Calculated properties

1. tetragonal Cu16TlB15S32 in P-4: B3LYP energy of formation -0.40 eV per atom
2. In7P5Te3 in R3m: r2SCAN+rVV10 energy of formation -0.34 eV per atom
3. rhombohedral copper selenide (Cu3Se8) in R-3: r²SCAN energy of formation -0.04 eV per atom
4. triclinic Al3BeZn5LiAs2S8 in P1: r²SCAN energy of formation -1.00 eV per atom
5. ZnGeN2 in I-42d: HSE06 energy of formation -0.25 eV per atom
6. Sc2NCl2 in R-3m: r2SCAN+rVV10 energy of formation -2.34 eV per atom
7. monoclinic Ca2Li3PN4 in C2/m: HSEsol energy of formation -0.97 eV per atom
8. rhombohedral ordered In0.75Al0.25As in R3m: HSE06 energy of formation -0.39 eV per atom
9. B2 IrTi: r²SCAN energy of formation -0.84 eV per atom
10. cubic potassium yttrium antimonide (K3Y3Sb4) in I-43d: r²SCAN energy of formation -0.62 eV per atom
11. Sc7Co12Ni5 in P-43m: r²SCAN energy of formation -0.28 eV per atom
12. monoclinic calcium silver oxide (Ca15AgO16) in C2/m: r2SCAN0 energy of formation -3.00 eV per atom
13. orthorhombic Sc7HfV7O32C in Fmm2: r²SCAN energy of formation -3.04 eV per atom
14. orthorhombic beryllium rhodium oxide (BeRh2O4) in Pnma: r2SCANh energy of formation -1.57 eV per atom
15. rhombohedral yttrium hafnium nitride (Y5Hf3N8) in R-3m: r2SCAN+rVV10 energy of formation -2.06 eV per atom
16. monoclinic AlCuGe2P4 in Pc: r²SCAN energy of formation -0.28 eV per atom
17. NiAs-type RhTe: r²SCAN energy of formation -0.34 eV per atom
18. Mg5Zn3O8 in I4/mmm: r²SCAN energy of formation -2.44 eV per atom
19. rhombohedral Ge23N32Te in R-3m: r2SCANh energy of formation 0.04 eV per atom
20. tetragonal TaIn2NaCs4S8 in P42/nmc: r2SCAN+rVV10 energy of formation -1.29 eV per atom
21. monoclinic lanthanum niobium oxide (LaNbO4) in P21/c: HSE06 energy of formation -3.24 eV per atom
22. rhombohedral cobalt nickel gallium germanide (CoNi3GaGe3) in R3: r²SCAN energy of formation -0.17 eV per atom
23. cubic Sr3TeO6 in Pa-3: GGA-PBEsol energy of formation -2.32 eV per atom
24. TlGa3(BO3)4 in R-3: r²SCAN energy of formation -2.18 eV per atom
25. SbBr3 in R-3: r2SCAN+rVV10 energy of formation -0.65 eV per atom [experiment: SbBr3 (orthorhombic): formation enthalpy = -259.4 kJ/mol (298 K)]
26. tetragonal V-Cu-Ga compound V2CuGa4 in P4/mbm: r²SCAN energy of formation -0.25 eV per atom
27. Sr3SnSeS3 in Pmn21: r²SCAN energy of formation -1.94 eV per atom
28. Co2Ir3 in P63/mmc: r²SCAN energy of formation 0.01 eV per atom
29. monoclinic zirconium nitride (Zr4N5) in C2/m: r²SCAN energy of formation -1.70 eV per atom
30. triclinic calcium molybdenum oxide (Ca2Mo3O8) in P-1: r2SCAN+U+rVV10 energy of formation -2.47 eV per atom
31. cubic molybdenum nickel zinc boride (MoNi20Zn2B6) in F-43m: r²SCAN energy of formation -0.26 eV per atom
32. monoclinic scandium gallium telluride (Sc4GaTe3) in P2/c: r²SCAN energy of formation -1.17 eV per atom